Ba3Ca2Si2N6 in C2/c, V_Si
functional: HSE06
(−2/−4) thermodynamic transition level above the valence band edge: 2.25 eV
(−2/−4) thermodynamic transition level below the conduction band edge: 0.39 eV

AgCu2PS4 in I-42m, V_Ag
functional: HSE06
acceptor ionization energy (0/−1): 0.10 eV
(0/−1) thermodynamic transition level below the conduction band edge: 2.43 eV

chalcopyrite CdSiAs2
functional: r2SCAN with HSE06 band edges
p-type pinning energy E_pin(p) − E_VBM: -0.35 eV
n-type Fermi-level limit below the conduction band edge: 0.03 eV

CuMgVO4 in Cmcm, interstitial H, in the growth that favours it most
functional: r2SCAN with HSE06 band edges
energy of defect formation with the Fermi level at the gap centre: 1.31 eV